Task: estimate the RPBE on r²SCAN geometries result for the intrinsic stacking fault on (111) in Au (Fm-3m) (under 3% compressive strain along the plane's normal, counting the work against that constant stress) (remark: not checked against measurements).
Answer: fault energy per unit area 56.3 mJ/m²

Q: What does r²SCAN (VASP) give for vanadium replacing germanium at the intrinsic stacking fault on the (111) plane in Ge (#227) (q = +1) (remark: the charge may not stay on the guest)?
A: The magnetic moment of V at the site nearest the fault plane is 2.12 Bohr magnetons and the magnetic moment of the vanadium atom at a site remote from the fault plane is 2.11 Bohr magnetons.

Task: estimate the PBEsol on HSE06 geometries result for a defect pair of a vacant gallium site and hydrogen at an interstitial site (Va<sub>Ga</sub>–H<sub>i</sub>) in wurtzite GaN (charge 0, spin 1, about Cs symmetry, nucleus: Ga with 4 N at 1.93 to 1.94 Å, 1.94 Å from the atom with the most spin, mean of 2 alike) (remark: the isotropic part lacks core polarization).
Answer: ⁶⁹Ga isotropic hyperfine coupling -38.9 MHz and b(⁶⁹Ga) (axial hf term, A∥ = a + 2b) 1.78 MHz

Q: What does rev-vdW-DF2 on r²SCAN+rVV10 geometries give for the reaction Si-O + H2O → Si-OH + H-O of one molecule with one Si-O bond in amorphous Si<sub>2</sub>N<sub>2</sub>O network (cleavage of one 1.67 Å bond chosen for a low-lying product, between an attacked Si bonded to 2 O and 2 N and a leaving O bridging 2 Si at an angle of 89°) (remark: the same calculation in r2SCAN+rVV10 missed its lab check on reaction energies; a learned potential made the glass; other bonds change too)?
A: The reaction energy relative to the gas-phase molecule and the pristine glass (negative = exothermic) is -0.70 eV.

Task: estimate the r²SCAN+rVV10 result for pseudomorphic Al on Fe(100).
Answer: film strain from lattice mismatch, own FCC (100) reference (+ = tensile, − = compressive) 1.2 %

Q: What does LAK on r²SCAN geometries give for an O atom (bonded to 1 In and 3 Zn at 1.91 to 2.35 Å) in amorphous In-Ga-Zn oxide (In:Ga:Zn = 5:1:3) (defect-free, quenched sample 2) (remark: such values missed their lab check; a learned potential made the glass)?
A: The NQCC C_Q for ¹⁷O is -1.43 MHz.

Task: estimate the PBE0-D3(BJ)//ωB97X-D3(BJ) result for the gas-phase reaction e + PdF<sub>2</sub> → PdF + F⁺ + 2e (remark: not checked against measurements; a ground state's spin is unsure).
Answer: 0 K thermochemical threshold energy 20.50 eV

Q: What does harmonic transition-state theory on optB88-vdW//rev-vdW-DF2 give for the reaction WO<sub>2</sub>Cl<sub>2</sub>* + Al* → WO<sub>2</sub>Cl* + AlCl* on the W(110) surface (remark: the same calculation in rev-vdW-DF2 missed its lab check on barriers; the barrier may be too low, as DFT didn't follow the whole path)?
A: The base-10 logarithm of the per-site reverse rate constant in s⁻¹ at 300 °C and unit coverages is 5.3.

Q: What does HSE06 hybrid DFT give for a defect pair of aluminum on the zinc site and nitrogen on the oxygen site (AlZn–NO) in ZnGaInO<sub>4</sub> (#10) (ordered cations, ground-state configuration in each charge state) (remark: its two charges lie on unlike sites or axes; not checked against measurements)?
A: The E(+/0) - E<sub>VBM</sub> is 1.38 eV, the rate of change with pressure of E<sub>T</sub> − E<sub>V</sub> for the (+1/0) level is -25 meV/GPa and the d(E<sub>C</sub> − E<sub>T</sub>)/dp, +1/0 level is 48 meV/GPa.

Task: estimate the HSE06 hybrid DFT result for interstitial H in amorphous In-Ga-Zn oxide (In:Ga:Zn = 1:3:6) (mean over samples, Fermi level at the conduction band minimum, against ½H2) (remark: a learned potential made the glass; the activation energy is too high, to judge by measurements).
Answer: E<sub>f</sub> + E<sub>m</sub> (lowest formation energy, long-range migration barrier), q = +1 0.48 eV

Task: estimate the optB88-vdW//rev-vdW-DF2 result for NH<sub>2</sub> adlayer on the Co/Si-terminated CoSi<sub>2</sub>(110) surface (supercell area of 1.21 nm²) (remark: not checked against measurements; the surface itself rearranges; at best metastable in rev-vdW-DF2).
Answer: E<sub>form</sub> per adsorbate (mean, 14.0 nm⁻², reference states NH<sub>3</sub>(g), H<sub>2</sub>(g)) -0.22 eV

Task: estimate the r²SCAN+rVV10 result for a top Mg atom (originally bonded to 5 F) carrying 2 CO on MgF<sub>2</sub> (110) surface (1.58 nm² supercell) (remark: a state may be metastable).
Answer: q<sub>Bader</sub>(Mg) 1.79 e, Σq_Bader over the ligands -0.02 e, outward displacement of the Mg atom 1.26 Å, minimum bond length of the Mg atom to the surface 1.92 Å and number of remaining Mg–surface bonds 4

Task: estimate the r²SCAN+rVV10//rev-vdW-DF2 result for the reaction CH3C(O)CHC(CH2)O* → CH3C(O)CHCCH2* + O* on Al/Ir-terminated IrAl(110) (remark: not checked against measurements).
Answer: reaction energy relative to isolated adsorbed species, without coadsorbate interactions 0.11 eV

Task: estimate the LAK + Boltzmann transport with a constant relaxation time result for AgZr<sub>5</sub>Sb<sub>3</sub> (#193) (structure optimized with r2SCAN) (remark: the same calculation in r2SCAN missed its lab check on Hall coefficients for a constant mean free path; so anisotropic that a polycrystal's value can lie far from the mean).
Answer: ordinary Hall coefficient for B ∥ a and ω<sub>cτ</sub> ≪ 1 at 295 K (R<sub>H</sub> < 0 for electrons) -1.04 ×10⁻¹⁰ m³/C, low-field ordinary R<sub>H</sub> (295 K, H ∥ c) -29.1 ×10⁻¹⁰ m³/C and direction-averaged initial slope dρ_H/dB of the ordinary Hall resistivity at 295 K (negative if electron-like) -10.4 ×10⁻¹⁰ m³/C

Task: estimate the PBEsol + dilute-defect thermodynamics result for interstitial Ni in Ni5Al3 (Cmmm) (Ni-Ni dumbbell on Ni's site, oriented about ⟨010⟩, with the a axis shorter than b) (remark: not checked against measurements).
Answer: E<sub>f</sub>^eff (300 °C, stoichiometric) 3.69 eV, effective formation energy at 300 °C with 0.2 at.% excess Al 3.86 eV and effective formation energy at 300 °C with 0.2 at.% excess Ni 3.53 eV

Task: estimate the r2SCAN meta-GGA result for Si on Hf's site paired with one Hf vacancy in Hf2Si (I4/mcm) (remark: not checked against measurements).
Answer: pair binding energy (positive means attraction) for Hf vacancy and Si on Hf's site 0.79 eV